{"compound": "tetragonal Sr2Pd3ZnAl4", "space_group": "P-4m2, #115", "method": "DFT-r2SCAN", "nearest neighbours (Pd–Al) [Å]": 2.56, "nearest neighbours (Zn–Al) [Å]": 2.56, "nearest neighbours (Sr–Pd) [Å]": 3.36}
{"compound": "rhombohedral Sc4Pt3Au", "space_group": "R-3m, #166", "method": "DFT-r2SCAN", "nearest neighbours (Sc–Pt) [Å]": 2.81, "nearest neighbours (Sc–Au) [Å]": 2.88}
{"compound": "C18H30Ag6N4O18S2", "space_group": "P-1", "method": "r2SCAN+rVV10", "nearest neighbours (O–H) [Å]": 0.97, "nearest neighbours (N–H) [Å]": 1.02, "nearest neighbours (C–H) [Å]": 1.08, "nearest neighbours (C–O) [Å]": 1.24, "nearest neighbours (C–C) [Å]": 1.37, "nearest neighbours (O–S) [Å]": 1.46}
{"compound": "orthorhombic RaNiO2", "space_group": "Cmcm, #63", "method": "r2SCAN+U", "nearest neighbours (Ni–O) [Å]": 1.89, "nearest neighbours (Ra–O) [Å]": 2.77}
{"compound": "Ba2PtIrO6", "space_group": "C2/m", "method": "DFT-r2SCAN", "nearest neighbours (Ir–O) [Å]": 1.91, "nearest neighbours (Pt–O) [Å]": 1.99, "nearest neighbours (Ba–O) [Å]": 2.64}
{"compound": "hexagonal Mg3PdGa3Si2", "space_group": "P-62m, #189", "method": "DFT-r2SCAN", "nearest neighbours (Ga–Si) [Å]": 2.53, "nearest neighbours (Pd–Ga) [Å]": 2.61, "nearest neighbours (Mg–Pd) [Å]": 2.71}
{"compound": "orthorhombic RhAu3Zn7", "space_group": "Cmcm, #63", "method": "DFT-r2SCAN", "nearest neighbours (Rh–Zn) [Å]": 2.55, "nearest neighbours (Au–Zn) [Å]": 2.67}
{"compound": "tetragonal CaZnAsF", "space_group": "P4/nmm, #129", "method": "DFT-r2SCAN", "nearest neighbours (Ca–F) [Å]": 2.35, "nearest neighbours (Zn–As) [Å]": 2.54}
{"compound": "monoclinic LaMg9Rh3", "space_group": "C2/m, #12", "method": "DFT-r2SCAN", "nearest neighbours (Mg–Rh) [Å]": 2.69, "nearest neighbours (La–Mg) [Å]": 3.25}
{"compound": "orthorhombic LiLaCd2O4", "space_group": "Cmcm, #63", "method": "DFT-r2SCAN", "nearest neighbours (Li–O) [Å]": 1.89, "nearest neighbours (Cd–O) [Å]": 2.24, "nearest neighbours (La–O) [Å]": 2.49}
{"compound": "rhombohedral KNa2SmI6", "space_group": "R3, #146", "method": "r2SCAN+rVV10", "nearest neighbours (Sm–I) [Å]": 3.09, "nearest neighbours (Na–I) [Å]": 3.13, "nearest neighbours (K–I) [Å]": 3.38}
{"compound": "triclinic C24H28F10N2O6", "space_group": "P-1, #2", "method": "r2SCAN+rVV10", "nearest neighbours (H–N) [Å]": 1.01, "nearest neighbours (C–H) [Å]": 1.09, "nearest neighbours (C–F) [Å]": 1.34, "nearest neighbours (C–N) [Å]": 1.37, "nearest neighbours (C–O) [Å]": 1.41}
{"compound": "hexagonal Sc6RhSe2", "space_group": "P-62m, #189", "method": "DFT-r2SCAN", "nearest neighbours (Sc–Rh) [Å]": 2.64, "nearest neighbours (Sc–Se) [Å]": 2.86}
{"compound": "monoclinic C10H12IN3O6S", "space_group": "P21/m, #11", "method": "r2SCAN+rVV10", "nearest neighbours (O–S) [Å]": 1.45, "nearest neighbours (C–I) [Å]": 2.08}
{"compound": "hexagonal Zr4C2SbTe", "space_group": "P-6m2, #187", "method": "DFT-r2SCAN", "nearest neighbours (Zr–C) [Å]": 2.36, "nearest neighbours (Zr–Te) [Å]": 2.96, "nearest neighbours (Zr–Sb) [Å]": 3.01}
{"compound": "monoclinic La6Ge2Bi3Te", "space_group": "C2/m, #12", "method": "r2SCAN+rVV10", "nearest neighbours (La–Ge) [Å]": 3.09, "nearest neighbours (La–Bi) [Å]": 3.22, "nearest neighbours (La–Te) [Å]": 3.26}